Calculated properties

Within r2SCAN+rVV10, C$_{6}$H$_{4}$Br$_{2}$ClN (space group P2$_{1}$/c) is found to have a mean Bader basin volume (C) of 9.7 Å³, a mean Bader basin volume (H) of 4.9 Å³, a mean Bader basin volume (N) of 15.3 Å³, a mean Bader basin volume (Br) of 33.3 Å³ and a mean Bader basin volume (Cl) of 28.8 Å³.
K3Ca2RuO6 (space group C2/m) was studied in r²SCAN, where its mean Bader basin volume (K) equals 17.8 Å³, its mean Bader basin volume (Ca) equals 11.7 Å³, its mean Bader basin volume (Ru) equals 10.4 Å³ and its mean Bader basin volume (O) equals 14.7 Å³.
Hf$_{2}$NbSn intermetallic (space group P4/mmm) was studied in r²SCAN, where its mean Bader basin volume (Hf) equals 17.5 Å³, its mean Bader basin volume (Nb) equals 21.4 Å³ and its mean Bader basin volume (Sn) equals 26.6 Å³.
Zr$_{4}$CSb$_{2}$N (space group P-3m1) was studied in r²SCAN, where its mean Bader basin volume (Zr) equals 13.9 Å³, its mean Bader basin volume (C) equals 15.7 Å³, its mean Bader basin volume (Sb) equals 28.7 Å³ and its mean Bader basin volume (N) equals 13.3 Å³.
Within r²SCAN, Mg$_{2}$NiGa$_{2}$ intermetallic (space group C2/m) is found to have a mean Bader basin volume (Mg) of 6.8 Å³, a mean Bader basin volume (Ni) of 20.3 Å³ and a mean Bader basin volume (Ga) of 25.7 Å³.
PdTi2Se6 (space group C2/m) was studied in r2SCAN+rVV10, where its mean Bader basin volume (Pd) equals 18.2 Å³, its mean Bader basin volume (Ti) equals 9.6 Å³ and its mean Bader basin volume (Se) equals 26.7 Å³.
YPtAuZn intermetallic (space group R3m) was studied in r²SCAN, where its mean Bader basin volume (Y) equals 14.8 Å³, its mean Bader basin volume (Pt) equals 24.7 Å³, its mean Bader basin volume (Au) equals 24.8 Å³ and its mean Bader basin volume (Zn) equals 13.6 Å³.
ScMgIrPt intermetallic (space group F-43m) was studied in r²SCAN, where its mean Bader basin volume (Sc) equals 9.3 Å³, its mean Bader basin volume (Mg) equals 5.1 Å³, its mean Bader basin volume (Ir) equals 25.1 Å³ and its mean Bader basin volume (Pt) equals 24.6 Å³.
Sc2ZrNi4Ge4 (space group Immm) was studied in r²SCAN, where its mean Bader basin volume (Sc) equals 10.5 Å³, its mean Bader basin volume (Zr) equals 14.7 Å³, its mean Bader basin volume (Ni) equals 13.5 Å³ and its mean Bader basin volume (Ge) equals 18.5 Å³.
barium platinum tin arsenide (Ba$_{2}$Pt$_{4}$Sn$_{3}$As) (space group P-4m2) was studied in r²SCAN, where its mean Bader basin volume (Ba) equals 25.1 Å³, its mean Bader basin volume (Pt) equals 25.8 Å³, its mean Bader basin volume (Sn) equals 20.7 Å³ and its mean Bader basin volume (As) equals 20.7 Å³.
manganese cobalt aluminum germanide (Mn$_{4}$Co$_{8}$Al$_{3}$Ge) (space group R-3m) was studied in r²SCAN, where its mean Bader basin volume (Mn) equals 10.4 Å³, its mean Bader basin volume (Co) equals 13.9 Å³, its mean Bader basin volume (Al) equals 5.3 Å³ and its mean Bader basin volume (Ge) equals 13.0 Å³.
Within r²SCAN, Pt2Ga2Al (space group P-3m1) is found to have a mean Bader basin volume (Pt) of 24.1 Å³, a mean Bader basin volume (Ga) of 13.3 Å³ and a mean Bader basin volume (Al) of 5.9 Å³.
Within r2SCAN+rVV10, NiPS4 (space group P-1) is found to have a mean Bader basin volume (Ni) of 14.7 Å³, a mean Bader basin volume (P) of 10.3 Å³ and a mean Bader basin volume (S) of 29.1 Å³.
lanthanum gallium germanide (La$_{4}$Ga$_{2}$Ge$_{5}$) (space group P2/m) was studied in r²SCAN, where its mean Bader basin volume (La) equals 23.8 Å³, its mean Bader basin volume (Ga) equals 21.9 Å³ and its mean Bader basin volume (Ge) equals 26.1 Å³.
La10S19 (space group P42/n) was studied in r²SCAN, where its mean Bader basin volume (La) equals 20.3 Å³ and its mean Bader basin volume (S) equals 25.5 Å³.
Within r2SCAN+rVV10, Fr2Pd3US6 (francium palladium uranium sulfide) (space group No. 69) is found to have a mean Bader basin volume (Fr) of 41.2 Å³, a mean Bader basin volume (Pd) of 19.6 Å³, a mean Bader basin volume (U) of 19.0 Å³ and a mean Bader basin volume (S) of 26.8 Å³.
PoO(OH)$_{2}$ (space group P2$_{1}$2$_{1}$2$_{1}$) was studied in r2SCAN+rVV10, where its mean Bader basin volume (Po) equals 16.6 Å³, its mean Bader basin volume (O) equals 14.6 Å³ and its mean Bader basin volume (H) equals 1.4 Å³.
TaBe$_{12}$ intermetallic (space group I4/mmm) was studied in r²SCAN, where its mean Bader basin volume (Ta) equals 16.2 Å³ and its mean Bader basin volume (Be) equals 4.4 Å³.
Within r²SCAN, lithium chromium hafnium sulfide (Li$_{2}$CrHf$_{2}$S$_{6}$) (space group C2/m) is found to have a mean Bader basin volume (Li) of 3.7 Å³, a mean Bader basin volume (Cr) of 11.1 Å³, a mean Bader basin volume (Hf) of 12.0 Å³ and a mean Bader basin volume (S) of 28.0 Å³.
Ti$_{3}$Nb$_{3}$Ir$_{2}$ intermetallic (space group R32) was studied in r²SCAN, where its mean Bader basin volume (Ti) equals 10.4 Å³, its mean Bader basin volume (Nb) equals 16.0 Å³ and its mean Bader basin volume (Ir) equals 25.4 Å³.
Within r²SCAN, MgCu6Zn6 (space group Immm) is found to have a mean Bader basin volume (Mg) of 6.4 Å³, a mean Bader basin volume (Cu) of 13.5 Å³ and a mean Bader basin volume (Zn) of 14.7 Å³.
Within r2SCAN+U, magnesium iron vanadium oxide (Mg$_{6}$FeVO$_{8}$) (space group Cmmm) is found to have a mean Bader basin volume (Mg) of 4.5 Å³, a mean Bader basin volume (Fe) of 8.8 Å³, a mean Bader basin volume (V) of 9.2 Å³ and a mean Bader basin volume (O) of 13.5 Å³.
yttrium iridium silicide (Y$_{3}$Ir$_{3}$Si$_{2}$) (space group Pnma) was studied in r²SCAN, where its mean Bader basin volume (Y) equals 15.0 Å³, its mean Bader basin volume (Ir) equals 27.4 Å³ and its mean Bader basin volume (Si) equals 13.3 Å³.
alpha-Cu$_{3}$V$_{2}$O$_{8}$ was studied in r²SCAN, where its mean Bader basin volume (Cu) equals 10.5 Å³, its mean Bader basin volume (V) equals 7.3 Å³ and its mean Bader basin volume (O) equals 13.7 Å³.